With SOGGA11, we obtain for orthorhombic MnCoBi₃ (#65) ([001]–[010] shear strain: +5.4%) an electronic density of states near the Fermi level (within about 0.2 eV) of 0.649 states/eV per atom, a spin polarization near the Fermi level of -11.61 % and a largest local spin magnetic moment μ_spin of 3.664 Bohr magnetons.